Simulation summary

formula, theory, result
Si(CH3)3(OC(CH3)(CHC(CH3)(O))) adsorbed on the Pt(111) surface, rev-vdW-DF2, zero-point energy change on adsorption -0.01 eV; net Bader charge on the adsorbate 0.06 e; work function change on adsorption (one adsorbate per 1.69 nm²) -1.16 eV; highest harmonic wavenumber of the adsorbate 3058 cm-1
"CF2CCHCCF on θ-CuAl2(101), Al/Cu termination", rev-vdW-DF2, zero-point energy change on adsorption 0 eV; net Bader charge on the adsorbate -2.79 e; work function change on adsorption (one adsorbate per 1.41 nm²) 0.57 eV; highest harmonic wavenumber of the adsorbate 2997 cm-1